First-principles data

Within transition-state theory on r²SCAN+rVV10, the reaction HfCl4 → HfCl3* + Cl* (opening one of the surface's Si-O bonds) on α-cristobalite SiO2(101) with 4.9 Cl per nm² (1.63 nm² cell, gas at 10 Pa) (remark: this method missed its lab check on sticking probabilities; the product can fall back, so it assumes a further step that takes 1 s) is found to have a log10 of the net rate per site in s⁻¹ at 150 °C, ignoring competing reactions of -32.3, a log10 of the net rate per site in s⁻¹ at 250 °C, ignoring competing reactions of -28.6, a log10 of the net rate per site in s⁻¹ at 350 °C, ignoring competing reactions of -26.1 and a log10 of the net rate per site in s⁻¹ at 450 °C, ignoring competing reactions of -24.3.